First-principles data

* beta-TiAl2O5, S-on-O substitution (S_O) (next to 2 Al and 1 Ti), 1/30 substitution: r²SCAN+rVV10 substitution energy 4.84 eV
* Sn4Rh3 (R-3m), Ag-on-Rh substitution (Ag_Rh) (next to 2 Rh and 6 Sn), 1/12 substitution: OFR2 (remark: doubtful: it includes the strain energy of another functional's geometry) substitution energy 0.66 eV